Computed values

the gas-phase dissociative electron attachment e⁻ + PdH(hfac) → PdH + hfac⁻, hfac: hexafluoroacetylacetonato by ωB97M-V//ωB97X-D3(BJ) (remark: not checked against measurements) -> thermochemical threshold at 0 K -1.29 eV